| formula | symmetry | system | functional | remark | result |
|---|---|---|---|---|---|
| baddeleyite-type hafnium oxide | - | S-Ta pair (S_O–Ta_Hf), charge 0, spin 1/2, on the O site with 3 Hf at a mean 2.08 Å, about C1 symmetry, nucleus: S with 1 Ta at 2.32 Å, 2 Hf at 2.38 to 2.53 Å and 1 O at 2.66 Å, part of the defect, 2.32 Å from the atom with the most spin | PBEsol on HSE06 geometries | - | Voronoi spin population of the atom 0.035 electrons |
| monoclinic zirconia | P2₁/c | Nb-vacancy pair (Nb_Zr–V_O), charge -1, spin 1, on the O site with 4 Zr at a mean 2.21 Å, about C1 symmetry, nucleus: Zr with 6 O at 2.08 to 2.20 Å, 3.31 Å from the atom with the most spin | PBEsol on HSE06 geometries | - | Voronoi spin population of the atom 0.078 electrons |
| 4H-silicon carbide | P6₃mc | Ge replacing Si next to vanadium replacing Si, 4H polytype, charge 0, spin 1/2, on the hexagonal site of Si and the quasi-cubic site of Si, about Cs symmetry, nucleus: V with 4 C at 1.95 to 1.98 Å, part of the defect and with the most spin | hybrid DFT (HSE06) | - | Voronoi spin population of the atom 1.016 electrons; atomic s spin population ρs (PAW sphere) 0.009 electrons; Nd↑ − Nd↓ in the atom's PAW sphere 0.991 electrons |
| α-alumina | - | Ag replacing Al (Ag_Al), charge +1, spin 1/2, about C1 symmetry, nucleus: Ag with 6 O at 1.96 to 2.12 Å, part of the defect and with the most spin | DD-PBE0 on HSE06 geometries | - | Voronoi spin population of the atom 0.342 electrons |
| β-silicon nitride | - | B-Hf pair (B_Si–Hf_Si), charge 0, spin 1/2, about Cs symmetry, nucleus: Hf with 5 N at 1.97 to 2.62 Å, part of the defect, 2.04 Å from the atom with the most spin | r2SCAN on HSE06 geometries | - | Voronoi spin population of the atom -0.009 electrons |
| zircon-type hafnium silicate | - | Si-H pair (Si_Hf–Hᵢ), charge +2, spin 1/2, about C1 symmetry, nucleus: Si with 5 O at 1.68 to 1.92 Å and 1 Si at 2.51 Å, part of the defect, 3.18 Å from the atom with the most spin | hybrid DFT (HSE06) | - | Voronoi spin population of the atom -0.002 electrons |
| ordered Hf₀.₅Zr₀.₅O₂ | Pc | Ti-Y pair (Ti_Hf–Y_Hf), polar orthorhombic phase, Hf and Zr in alternate (001) planes, charge 0, spin 1/2, about C1 symmetry, nucleus: Ti with 7 O at 1.87 to 2.35 Å, part of the defect, 2.14 Å from the atom with the most spin | r2SCAN on HSE06 geometries | a lower, rearranged state exists | Voronoi spin population of the atom -0.033 electrons |
| silicon | - | Au-Ge pair (Au_Si–Ge_Si), charge +1, spin 1, about Cs symmetry, nucleus: Ge with 3 Si at 2.39 to 2.40 Å and 1 Au at 2.57 Å, part of the defect, 2.57 Å from the atom with the most spin | DD-PBE0 on HSE06 geometries | the ground state is unsure | Voronoi spin population of the atom 0.036 electrons |
| diamond-cubic Ge | Fd-3m | vacancy of Ge next to interstitial H, at the measured lattice, charge -2, spin 1/2, about Cs symmetry, nucleus: Ge with 4 Ge at 2.46 to 2.52 Å, 4.47 Å from the atom with the most spin, mean of 2 alike | DD-PBE0 on HSE06 geometries | probably depends on the cell's size; sensitive to the k-mesh | Voronoi spin population of the atom 0.013 electrons |
| gallium arsenide | - | Ir interstitial (Irᵢ), charge +2, spin 1/2, about Cs symmetry, nucleus: Ir with 4 As at 2.42 to 2.46 Å and 1 Ga at 2.43 Å, part of the defect and with the most spin | r2SCAN on HSE06 geometries | - | Voronoi spin population of the atom 0.448 electrons |
| anatase titanium dioxide | I4₁/amd | Ni replacing Ti (Ni_Ti), charge +1, spin 1/2, about Cs symmetry, nucleus: Ti with 6 O at 1.93 to 1.98 Å, 5.55 Å from the atom with the most spin | hybrid DFT (HSE06) | a lower, rearranged state exists | Voronoi spin population of the atom -0.002 electrons; Nd↑ − Nd↓ in the atom's PAW sphere -0.002 electrons |
| hexagonal La2O3 | P-3m1 | F on O's site next to Zr on La's site, charge -1, spin 1/2, on the O site with 6 La at a mean 2.73 Å, about C1 symmetry, nucleus: La with 7 O at 2.30 to 2.92 Å, 3.68 Å from the atom with the most spin | PBEsol on HSE06 geometries | the cell is far too small for this state | Voronoi spin population of the atom 0.084 electrons |
| rutile tin dioxide | P4₂/mnm | Ru replacing Sn (Ru_Sn), charge 0, spin 1, about D2h symmetry, nucleus: Sn with 6 O at 2.05 to 2.10 Å, 3.7 Å from the atom with the most spin, mean of 4 alike | PBEsol on HSE06 geometries | - | Voronoi spin population of the atom 0.003 electrons |
| cubic yttrium oxide | Ia-3 | Al-vacancy pair (Al_Y–V_O), charge +1, spin 1/2, on the Y site with 6 O at a mean 2.28 Å, about C1 symmetry, nucleus: Y with 5 O at 2.21 to 2.37 Å, with the most spin | PBEsol on HSE06 geometries | - | Voronoi spin population of the atom 0.221 electrons |